Calculated properties

Crystal	Symmetry	Theory	Result
InNbTi6	Pm-3	r2SCAN meta-GGA	average QTAIM charge of Ti 0.57 e; average QTAIM charge of Nb -1.73 e; average QTAIM charge of In -1.71 e
Sn2Cr3Mn3O16	Cm	HSE06 hybrid DFT	theoretical direct gap Eg^dir 2.12 eV; theoretical Eg^SOC 2.12 eV
Re2PdO8	P-3	r2SCAN+rVV10	formation energy per atom -1.44 eV per atom
MoAmN3	C2/c	r2SCAN meta-GGA	2p-projected electron count per N site in the occupied bands 3.9; occupied N 2p band center relative to the Fermi level -3.73 eV